Simulation summary

r2SCAN predicts that BeClF (space group #33) has a computed bandgap of 7.25 eV. r2SCAN predicts that Ba4Mo13O14N7 (space group R-3m) has a cell volume per atom of 12.5 A^3/atom. r2SCAN gives GdInIr (space group #189) a maximum local moment m$_{max}$ of 7.09 Bohr magnetons, a magnetic polarization J of 0.00 T, an absolute DOS spin polarization at E$_F$ of 0.0 % and an energy gain of the FM state over the most stable alternative spin configuration of -4 meV per magnetic atom. r2SCAN+rVV10 predicts that WO3 (space group I222) has a ΔE$_f$ of -2.33 eV/atom. As measured, WO3 (P21/c) has a formation enthalpy of -201.45 kcal/mol (298 K, yellow form). r2SCAN+rVV10 gives rhombohedral bismuth ferrite (space group #161) a calculated density of 8.48 g/cm³, a decomposition energy ΔE$_d$ (compound minus competing phases) of -2 meV atom⁻¹ and an energy of cohesion of 4.75 eV/atom. Experimentally, BiFeO3 (R3c) has a density of 8.38 g/cm³ (bulk). r2SCAN+U+rVV10 predicts that Ac$_2$NiO$_6$Re (space group #148) has a calculated density of 10.21 g/cm³ and a decomposition energy ΔE$_d$ (compound minus competing phases) of 54 meV atom⁻¹. r2SCAN+rVV10 gives O$_3$SnW (space group #2) a ΔE$_f$ of -1.79 eV/atom. r2SCAN gives FeMnRh$_2$Te$_2$ (space group #115) a ΔE$_f$ of -0.31 eV/atom. r2SCAN predicts that KNaCdTe2 (space group P2/m) has a net magnetic moment μ of 0.00 μ_B/atom. r2SCAN+U gives CaFeLa$_2$O$_6$ (space group #12) a computed smallest valence-to-conduction band separation at the same k-point of 1.16 eV. r2SCANh gives chalcopyrite zinc silicon arsenide (space group #122) a ΔE$_f$ of -0.30 eV/atom. When ZnSiAs2 (I-42d) is measured, the formation enthalpy is -0.241 eV/atom. HSE06 predicts that brownmillerite In$_2$O$_5$Sr$_2$ has a computed smallest valence-to-conduction band separation at the same k-point of 2.30 eV. HSE06 gives Cs2NaLuF6 (space group Fm-3m) a computed bandgap of 9.16 eV. r2SCAN+D4 gives Bi3Sb2Te4I (space group R3m) a ΔE$_f$ of -0.24 eV/atom. r2SCAN+rVV10 predicts that GaNi$_3$ (space group #194) has a maximum local moment m$_{max}$ of 0.32 Bohr magnetons, a magnetic polarization J of 0.22 T, an absolute DOS spin polarization at E$_F$ of 67 % and an energy gain of the FM state over the most stable alternative spin configuration of 13 meV per magnetic atom. Experimentally, GaNi3 (Pm-3m) has a saturation moment per atom of 0.122 μB (doped with 1 at.% Fe; printed per Fe atom, magnetization). r2SCAN gives BeMg$_3$Si$_2$Y$_3$ (space group #189) a maximum local moment m$_{max}$ of 0.05 Bohr magnetons, a magnetic polarization J of 0.03 T, an absolute DOS spin polarization at E$_F$ of 23 % and an energy gain of the FM state over the most stable alternative spin configuration of 1.5 meV per magnetic atom.